First-principles data

[a learned potential, which relaxed it where DFT didn't] rhombohedral Sc₂Be₂Si₂As (space group R3̄m, #166): average atomic volume at the MLIP-relaxed geometry = 16.38 A^3/atom, formation energy after relaxation with a machine-learned potential only = -0.536 eV atom⁻¹, MLIP E_hull (MLIP-relaxed structure) = 164 meV/atom
[a learned potential, which relaxed it where DFT didn't] tetragonal SrPt₂B₂C (space group I4/mmm, #139): average atomic volume at the MLIP-relaxed geometry = 13.25 A^3/atom, formation energy after relaxation with a machine-learned potential only = -0.481 eV atom⁻¹, MLIP E_hull (MLIP-relaxed structure) = 46 meV/atom
[a learned potential, which relaxed it where DFT didn't] trigonal AgSn₄Sb₄P (space group P3m1, #156): average atomic volume at the MLIP-relaxed geometry = 26.58 A^3/atom, formation energy after relaxation with a machine-learned potential only = 0.077 eV atom⁻¹, MLIP E_hull (MLIP-relaxed structure) = 113 meV/atom
[a learned potential, which relaxed it where DFT didn't] hexagonal yttrium antimonide (YSb) (space group P6₃/mmc, #194): average atomic volume at the MLIP-relaxed geometry = 29.46 A^3/atom, formation energy after relaxation with a machine-learned potential only = -1.312 eV atom⁻¹, MLIP E_hull (MLIP-relaxed structure) = 37 meV/atom
[a learned potential, which relaxed it where DFT didn't] cubic K₂Pb₂Te₃ (space group I2₁3, #199): average atomic volume at the MLIP-relaxed geometry = 34.96 A^3/atom, formation energy after relaxation with a machine-learned potential only = -0.688 eV atom⁻¹, MLIP E_hull (MLIP-relaxed structure) = 20 meV/atom
[a learned potential, which relaxed it where DFT didn't] Ba2CaF6 (space group P-62m): average atomic volume at the MLIP-relaxed geometry = 15.38 A^3/atom, formation energy after relaxation with a machine-learned potential only = -4.159 eV atom⁻¹, MLIP E_hull (MLIP-relaxed structure) = 63 meV/atom
[the learned potential PET-MAD, at its own relaxed structure and not DFT's] Zr2Pd2Bi (space group P4/mbm): average atomic volume at the MLIP-relaxed geometry = 20.00 A^3/atom, formation energy after relaxation with a machine-learned potential only = -0.605 eV atom⁻¹, MLIP E_hull (MLIP-relaxed structure) = 70 meV/atom
[a learned potential, which relaxed it where DFT didn't] tetragonal CsRh₂BiTe (space group P4/nmm, #129): average atomic volume at the MLIP-relaxed geometry = 27.20 A^3/atom, formation energy after relaxation with a machine-learned potential only = -0.376 eV atom⁻¹, MLIP E_hull (MLIP-relaxed structure) = 144 meV/atom
[a learned potential, which relaxed it where DFT didn't] orthorhombic TaIrZn (space group Cmcm, #63): average atomic volume at the MLIP-relaxed geometry = 15.60 A^3/atom, formation energy after relaxation with a machine-learned potential only = -0.464 eV atom⁻¹, MLIP E_hull (MLIP-relaxed structure) = 10 meV/atom
[a learned potential, which relaxed it where DFT didn't] Hf3Nb2SiSb3 (space group P63/mcm): average atomic volume at the MLIP-relaxed geometry = 19.25 A^3/atom, formation energy after relaxation with a machine-learned potential only = -0.586 eV atom⁻¹, MLIP E_hull (MLIP-relaxed structure) = 115 meV/atom
[a learned potential, which relaxed it where DFT didn't] tetragonal Ni₂Pd₂Be₃Al (space group P4/mmm, #123): average atomic volume at the MLIP-relaxed geometry = 10.65 A^3/atom, formation energy after relaxation with a machine-learned potential only = -0.570 eV atom⁻¹, MLIP E_hull (MLIP-relaxed structure) = 61 meV/atom
[a learned potential, which relaxed it where DFT didn't] hexagonal Cs₂PdPb₆ (space group P6̄2m, #189): average atomic volume at the MLIP-relaxed geometry = 36.57 A^3/atom, formation energy after relaxation with a machine-learned potential only = -0.185 eV atom⁻¹, MLIP E_hull (MLIP-relaxed structure) = 60 meV/atom
[a learned potential, which relaxed it where DFT didn't] MgPtB (space group Cmmm): average atomic volume at the MLIP-relaxed geometry = 14.14 A^3/atom, formation energy after relaxation with a machine-learned potential only = -0.154 eV atom⁻¹, MLIP E_hull (MLIP-relaxed structure) = 404 meV/atom
[a learned potential, which relaxed it where DFT didn't] NiAl (space group P213): average atomic volume at the MLIP-relaxed geometry = 12.09 A^3/atom, formation energy after relaxation with a machine-learned potential only = -0.646 eV atom⁻¹, MLIP E_hull (MLIP-relaxed structure) = 25 meV/atom
[a learned potential, which relaxed it where DFT didn't] HfNbRhH2 (space group I4mm): average atomic volume at the MLIP-relaxed geometry = 11.37 A^3/atom, formation energy after relaxation with a machine-learned potential only = -0.457 eV atom⁻¹, MLIP E_hull (MLIP-relaxed structure) = 76 meV/atom
[a learned potential, which relaxed it where DFT didn't] hexagonal TiSn (space group P6₃/mmc, #194): average atomic volume at the MLIP-relaxed geometry = 21.77 A^3/atom, formation energy after relaxation with a machine-learned potential only = -0.156 eV atom⁻¹, MLIP E_hull (MLIP-relaxed structure) = 260 meV/atom